First-principles data

With rev-vdW-DF2, we obtain for MoH2Cp2 adsorbed on Mo(110) precovered with 4.6 NH per nm² (periodic surface cell of 1.75 square nanometres) a shortest Mo_ads–Mo_surf distance of 2.70 angstrom, a nearest surface Mo distance from adsorbate C of 2.17 angstrom, a nearest surface Mo distance from adsorbate H of 1.92 angstrom, a r_max(C–C), adsorbate-internal bonds of 1.50 angstrom, a largest Mo-C bond length inside the adsorbate of 2.42 angstrom and a largest Mo-H bond length inside the adsorbate of 2.12 angstrom.
With PBEsol, we obtain for a (100)-oriented TiO2/GeO2 superlattice in the rutile structure (alternating 1 and 3 cation planes, relaxed to zero stress, space group P2/m, ideal rutile axes, single-domain response at constant strain and 0 K) (remark: the same calculation in r2SCAN+rVV10 missed its lab check; undoped rutile TiO2 comes out much too soft) a mean static dielectric constant ε0 of 44.5, a static k value (out of plane) of 21.0, a total (electronic + ionic) dielectric constant along a of 21.0, a zero-frequency dielectric constant for E ∥ b of 23.3 and a total (ionic + electronic) dielectric constant in the c direction of 89.0.